First-principles data

crystal	space group	case	functional	remark	result
MoTaHf2Si2 (100) surface	Pmn2_1, No. 31	t_film = 5.3 Å	EV93	-	density of states within about 0.2 eV of the Fermi energy 0.850 states/eV per atom
GaInLa2	Fm-3m, No. 225	-	HSE12	-	density of states within about 0.2 eV of the Fermi energy 0.306 states/eV per atom; mean magnitude of the group velocity on the Fermi surface 5.877 10⁵ m/s
Cu13Au2 (100) surface	P-1, No. 2	t_film = 10.7 Å	BEEF-vdW	-	density of states within about 0.2 eV of the Fermi energy 0.275 states/eV per atom
Zr2Ga	P63/mmc	(10-10) surface, 12.5 Å film	DFT (LDA)	-	density of states within about 0.2 eV of the Fermi energy 1.213 states/eV per atom
Ba3Sr	P-6m2	-	OFR2	-	density of states within about 0.2 eV of the Fermi energy 1.670 states/eV per atom; mean magnitude of the group velocity on the Fermi surface 1.864 10⁵ m/s
Cu2AgMg	I4/mmm, No. 139	-	DFT (LDA)	-	density of states within about 0.2 eV of the Fermi energy 0.299 states/eV per atom; mean magnitude of the group velocity on the Fermi surface 11.40 10⁵ m/s
Y6P5As	C2/m	(010) surface, 17.9 Å film	hybrid DFT (HSE06)	-	density of states within about 0.2 eV of the Fermi energy 0.090 states/eV per atom
Mn3Ga	P63/mmc	(10-10) surface, 13.2 Å film	hybrid DFT (HSE06)	not the ground state	density of states within about 0.2 eV of the Fermi energy 0.356 states/eV per atom; electron spin polarization in an energy window around E_F -33.80 %; largest atomic spin magnetic moment 3.964 Bohr magnetons
AlHf4P (100) surface	I422, No. 97	t_film = 13.1 Å	DFT-PBEsol	-	density of states within about 0.2 eV of the Fermi energy 0.592 states/eV per atom
Po	Pm-3m, No. 221	-	r2SCAN+SOC	-	density of states within about 0.2 eV of the Fermi energy 0.582 states/eV per atom; mean magnitude of the group velocity on the Fermi surface 11.71 10⁵ m/s
GaZn2CaSi (100) surface	I-4m2, No. 119	t_film = 6.0 Å	HSEsol	doubtful	density of states within about 0.2 eV of the Fermi energy 0.305 states/eV per atom
AuFe2Zr3	-	(101)-oriented film, roughly 9 angstroms thick, using the ordered phase's crystallographic axes, outermost iron atoms replaced by ruthenium	DFT-PBEsol	-	density of states within about 0.2 eV of the Fermi energy 0.901 states/eV per atom; electron spin polarization in an energy window around E_F 14.62 %; largest atomic spin magnetic moment 0.378 Bohr magnetons
Zr4CN3	P-3m1	(11-20) surface, 6.4 Å film	DFT-PBEsol	-	density of states within about 0.2 eV of the Fermi energy 0.666 states/eV per atom
MnCo5	P4/mmm	(110) surface, 10.3 Å film	DFT-PBEsol	doubtful	density of states within about 0.2 eV of the Fermi energy 1.276 states/eV per atom; electron spin polarization in an energy window around E_F -49.46 %; largest atomic spin magnetic moment 3.406 Bohr magnetons
Ir2TaZr (110) surface	P4/mmm, No. 123	t_film = 4.2 Å	optB88-vdW	-	density of states within about 0.2 eV of the Fermi energy 1.100 states/eV per atom
AuTa4SiC2	P-6m2, No. 187	-	SOGGA	-	density of states within about 0.2 eV of the Fermi energy 0.425 states/eV per atom